Crystal & Functional & Remark & Common logarithm of the high-pressure limiting rate coefficient in cm³ molecule⁻¹ s⁻¹ at 100 °C & Common logarithm of the high-pressure limiting rate coefficient in cm³ molecule⁻¹ s⁻¹ at 200 °C & Common logarithm of the high-pressure limiting rate coefficient in cm³ molecule⁻¹ s⁻¹ at 300 °C & Common logarithm of the high-pressure limiting rate coefficient in cm³ molecule⁻¹ s⁻¹ at 400 °C \\
\hline
ligand-exchange pathway from MoO2Br2 + AlH3 to MoH(O)2Br + AlH2Br in the gas phase & transition-state theory with Eckart tunneling on CCSD(T)//ωB97X-D3(BJ) & not checked against measurements; in ωB97M-V at 300 °C it's limited by collisions, so only an upper bound; overstated, as the saddle lies below the reactants; its basis overbinds saddles with such heavy atoms, so the barrier is probably too low & -9.4 & -9.3 & -9.3 & -9.5 \\